Simulation summary

Compound, Case, Method, Remark, Result
BH2 adsorbed on Rh(111) precovered with 11.9 F per nm², 1.01 nm² cell, rev-vdW-DF2, this method missed its lab check on clean surfaces, formation energy (against BH3(g) and H2(g)) -1.07 eV; change in adsorption energy from the clean surface (positive if weaker) 1.22 eV
Si on C's site near the interface of nitrided SiO2 on the polar faces of 4H-SiC, "6.4 Å into the 4H-SiC from interface 1, the Si face, (0001), of 4H-SiC against nitrided SiO2, at a site bonded to 4 Si, Fermi level at the VBM of 4H-SiC, against Si and graphite", HISS, one site in one model; not checked against measurements, formation energy (charge +2) 3.88 eV; formation energy (charge +1) 3.88 eV; formation energy (charge 0) 4.45 eV
CoCl on the Al/Co-terminated (110) surface of CoAl at an initial Cl coverage of 6.6 atoms nm⁻², lateral cell area: 0.91 nm², optB88-vdW//rev-vdW-DF2, the same calculation in rev-vdW-DF2 missed its lab check on clean surfaces, "formation energy (against Co(s), HCl(g) and H2(g)) 0.17 eV"
HCO adsorbed on Ir(211) already carrying 9.1 CO adsorbates per square nanometre, lateral cell area: 1.09 nm², optB88-vdW//rev-vdW-DF2, the same calculation in rev-vdW-DF2 missed its lab check on clean surfaces, "formation energy (against CH4(g), H2O(g) and H2(g)) 1.46 eV; change in adsorption energy from the clean surface (positive if weaker) 0.85 eV"